| formula | space group | system | theory | remark | E<sub>surf</sub> [J m⁻²] |
|---|---|---|---|---|---|
| tetragonal rutile VO<sub>2</sub> | - | (001) slab, 4.2 Å thick layer | DFT-LDA | - | 2.0 |
| rutile GeO<sub>2</sub> | - | (001) slab, 5.8 Å thick layer | DFT (PBE) | doubtful | 0.9 |
| AuInSn | C2/m | (001) surface, 17.4 Å film | r2SCAN meta-GGA | - | 0.4 |
| ordered Sc<sub>0.6</sub>Ga<sub>0.4</sub>N | I4/mmm | (110) slab, 4.4 Å thick layer | DFT-LDA | doubtful: it includes the strain energy of another functional's geometry | 1.3 |